Computed values

[r²SCAN+rVV10] La₅Si₂P₂ [Cmce, No. 64]: plasma frequency ωp = 1.83 eV, r.m.s. Fermi speed = 2.01 ×10⁵ m/s, ρλ = 31.6 ×10⁻¹⁶ Ω m², smallest intraband plasma frequency = 1.66 eV, largest principal plasma frequency = 1.97 eV, product of bulk resistivity and mean free path (ρ0λ) along the optimal axis = 27.6 ×10⁻¹⁶ Ω m²
[r²SCAN] GaMgY₂ [P4/mmm, No. 123]: plasma frequency ωp = 2.95 eV, r.m.s. Fermi speed = 4.12 ×10⁵ m/s, ρλ = 24.9 ×10⁻¹⁶ Ω m², smallest intraband plasma frequency = 2.94 eV, largest principal plasma frequency = 2.96 eV, product of bulk resistivity and mean free path (ρ0λ) along the optimal axis = 24.4 ×10⁻¹⁶ Ω m²
[r²SCAN] Y4RhAg [F-43m]: mean atomic volume = 26 Å^3/atom
[r²SCAN] CaFe2In9 [P6/mmm]: 3d-projected local density of states at the Fermi level per eV per calcium atom = 0.16, 3d-projected local density of states at the Fermi level per eV per iron atom = 0.79, 5s-projected local density of states at the Fermi level per eV per indium atom = 0.045, 5p-projected local density of states at the Fermi level per eV per indium atom = 0.19
[r²SCAN] ZnMgSc [P-62m, No. 189]: daylight transmittance of a 10 nm film = 32 %, bandwidth of hyperbolic dispersion = 0.00 eV, mean imaginary part of the interband dielectric function from 800 to 2500 nm = 43
[r²SCAN] GaCs₂H₅ [I4mm, No. 107]: Ga–H nearest-neighbor distance = 1.61 angstrom, Cs–H nearest-neighbor distance = 3.04 angstrom
[r²SCAN] Al₂Ag₆Y [P4/mmm, No. 123]: bandwidth of hyperbolic dispersion = 0.00 eV, mean imaginary part of the interband dielectric function from 800 to 2500 nm = 47
[r²SCAN+U] Sr5Fe5O14 [Pmmm]: magnetic moment per atom = 0.1 Bohr magnetons per atom
[r²SCAN+rVV10] Ga₂HgTeS₃ [P1, No. 1]: average QTAIM charge of Hg = 0.46 e, average QTAIM charge of Ga = 1.16 e, average QTAIM charge of Te = -0.28 e, average QTAIM charge of S = -0.83 e
[r²SCAN+U] NaCoF6 [R-3m]: mean atomic volume = 12 Å^3/atom
[r²SCAN+rVV10 shifted to the HSE06 gap] C₈H₄Cl₁₂CuN₆ [P-1, No. 2]: n (λ = 589 nm, E at 45° to b) = 1.69, n (λ = 589 nm, E along another direction 45° from b) = 1.79, n (λ = 589 nm, E at 37° to c) = 1.83
[r²SCAN + spin-orbit coupling] Ca₂S₂O₇ [P-1, No. 2]: valence-band spin splitting = 0.00 meV, valence-band spin-splitting strength αv = 0.00 eV Å, magnitude of the conduction-band spin splitting = 0.00 meV, spin-splitting coefficient α for conduction electrons = 0.00 eV Å
[r²SCAN] SnTiSr₂O₆ [C2/m, No. 12]: m*_DOS (electrons) = 1.4 mₑ, effective density of states in the conduction band at room temperature = 4.3e+19 cm⁻³, ΔE to next CB = 0.01 eV, effective mass of a hole (m*h) = 1.8 mₑ, hole density-of-states effective mass = 5.1 mₑ, effective valence band density of states (300 K) = 2.9e+20 cm⁻³
[r²SCAN] Al₈Ir₄B [I4₁/acd, No. 142]: electric field gradient (EFG) Vzz at boron nuclei = 2.63 ×10²¹ V/m², B quadrupolar asymmetry parameter ηQ = 0.05, magnitude of e²qQ/h at the B site = 2.58 MHz, highest pure quadrupole resonance frequency of boron = 1.29 MHz
[r²SCAN] Ag₂PtCa₄ [R-3m, No. 166]: real part of the dielectric constant at a wavelength of 633 nm = -6.2, ε″(633 nm) = 6.8
[r²SCAN] CoNiZn4 [Cmmm]: 44 component of the elastic stiffness tensor in Voigt notation = 18.2 GPa, 55 component of the elastic stiffness tensor in Voigt notation = 66.7 GPa, 66 component of the elastic stiffness tensor in Voigt notation = 68.2 GPa
[r²SCAN] TiSe [Pnma]: bulk modulus K = 108 GPa
[r²SCAN+rVV10] C₁₀H₁₄Cu₂N₄O₈ [P-1, No. 2]: magnetic moment per atom = 0.0 Bohr magnetons per atom
[r²SCAN] LaPb₂F₁₁ [Ibam, No. 72]: mean Pb Bader volume = 12.4 Å³, mean La Bader volume = 17.8 Å³, mean F Bader volume = 15.3 Å³
[r²SCAN] Zn₃AuAg₄Sr₂ [P-4m2, No. 115]: interband part of Im ε(ω) at a photon energy of 0.5 eV = 53, interband part of Im ε(ω) at a photon energy of 0.75 eV = 41, interband part of Im ε(ω) at a photon energy of 1 eV = 39, interband part of Im ε(ω) at a photon energy of 1.25 eV = 23, interband part of Im ε(ω) at a photon energy of 1.5 eV = 17, interband part of Im ε(ω) at a photon energy of 2 eV = 12
[r²SCAN+rVV10] Rb3Bi2USe6 [C2/m]: hole effective mass along b = 46 mₑ
[r²SCAN+rVV10] C₁₉H₁₈FNO [P2₁, No. 4]: m*_DOS (electrons) = 14 mₑ, effective density of states in the conduction band at room temperature = 1.3e+21 cm⁻³, ΔE to next CB = 0.00 eV, effective mass of a hole (m*h) = 34 mₑ, hole density-of-states effective mass = 13 mₑ, effective valence band density of states (300 K) = 1.2e+21 cm⁻³
[r²SCAN] La4In3Sn [I4/mmm]: CIELAB lightness L* = 81, CIELAB a* = 3, yellowness (b*) = 1, C*ab = 3
[r²SCAN] Ru₃Ba₆O₁₂Cl₂ [P-3m1, No. 164]: electron mass m* in the basal (ab) plane = 7.9 mₑ
[r²SCAN+rVV10 shifted to the HSE06 gap] Ca₃SbP [Pnma, No. 62]: computed absorption onset relative to the band gap = 0.26 eV, direct absorption onset at α = 10 μm⁻¹ = 2.43 eV, absorption coefficient at 589 nm from direct transitions = 2.0 per μm, ideal solar conversion efficiency of a 0.5 micron thick PV cell without phonon-assisted absorption = 19.5 %
[r²SCAN] ScTa2NbC4 [P2/m]: small-sphere absorption in water over the 400–700 nm range = 14 μm²/μm³, small-sphere absorption in water over the 700–1350 nm range = 11 μm²/μm³
[r²SCAN] Pt₂Sc₃Si₃ [Cmcm, No. 63]: mean atomic volume = 17 Å^3/atom
[r²SCAN+rVV10] C₁₈H₁₈AuN₆NaO₂S₆ [P-1, No. 2]: average QTAIM charge of S = 0.39 e
[r²SCAN+rVV10 shifted to the HSE06 gap] Sb₄P₆Se₁₈ [P2₁/c, No. 14]: n (λ = 589 nm, E at 8° to c) = 3.38, real part of the refractive index for E ∥ b at 589 nm = 3.72, refractive index at 589 nm nearly parallel to a* = 3.74
[r²SCAN] IrB [Cmcm]: computed fundamental gap including spin–orbit effects = 0.00 eV
[r²SCAN] SrPd4Al8 [I4/mmm]: unscreened Drude plasma energy = 4.50 eV, minimum unscreened plasma energy over polarizations = 3.91 eV, lowest plasmon energy = 15.09 eV, LSPR quality factor −ε′/ε″ (λ = 633 nm) = 0.07, solar absorptance at zero transmittance = 39 %, daylight transmittance of a 10 nm film = 26 %
[r²SCAN+rVV10] Rh₂PdTe₆ [C2/m, No. 12]: palladium 4d occupation number per atom = 9.1, Pd 4d-band center vs. EF (occupied states) = -3.94 eV, rhodium 4d occupation number per atom = 8.3, Rh 4d-band center vs. EF (occupied states) = -3.02 eV, tellurium 5s occupation number per atom = 1.8, Te 5s-band center vs. EF (occupied states) = -11.97 eV